Simulation summary

When hexagonal SrAlSi in P-6m2, no. 187 (cell and coordinates from the r²SCAN meta-GGA) is calculated with r²SCAN+SOC, the ρλ along the a axis at constant λ is 17.1 ×10⁻¹⁶ Ω m², the (ρ₀λ)_c, constant mean free path is 28.7 ×10⁻¹⁶ Ω m² and the product of bulk resistivity and electron mean free path ρ0λ (constant λ, conductivity averaged over directions) is 19.8 ×10⁻¹⁶ Ω m².
When tetragonal Nb5Ga3 in I4/mcm, no. 140 (cell and coordinates from the r²SCAN meta-GGA) is calculated with DFT (r2SCAN), the ρλ along the a axis at constant λ is 31.6 ×10⁻¹⁶ Ω m², the (ρ₀λ)_c, constant mean free path is 13.6 ×10⁻¹⁶ Ω m² and the product of bulk resistivity and electron mean free path ρ0λ (constant λ, conductivity averaged over directions) is 22.0 ×10⁻¹⁶ Ω m².
When LuAuIn in P-62m (r2SCAN structure) is calculated with LAK, the ρλ along the a axis at constant λ is 64.9 ×10⁻¹⁶ Ω m², the (ρ₀λ)_c, constant mean free path is 10.7 ×10⁻¹⁶ Ω m² and the product of bulk resistivity and electron mean free path ρ0λ (constant λ, conductivity averaged over directions) is 24.1 ×10⁻¹⁶ Ω m².
We ran LAK on ZrTi2Ni9 in R-3m (r2SCAN structure) and found that its ρλ along the a axis at constant λ is 75.8 ×10⁻¹⁶ Ω m², its (ρ₀λ)_c, constant mean free path is 34.3 ×10⁻¹⁶ Ω m² and its product of bulk resistivity and electron mean free path ρ0λ (constant λ, conductivity averaged over directions) is 54.0 ×10⁻¹⁶ Ω m².